TiO₂(101) (anatase, clean surface), I atom (bonded to Si, and to Ti of the surface; one of 2 alike) of intact adsorbed SiH2I2, areal coverage of 0.86 per square nanometer by r2SCAN on r2SCAN+rVV10 geometries (remark: at best metastable, as a reacted form is lower) -> ground-state Bader charge of I -0.51 e, final-state partial charge on I from Bader analysis, including the charge of the core hole 0.12 e, increase in the adsorbate's Bader electron population with the core hole (an overestimate of the charge transfer) 0.12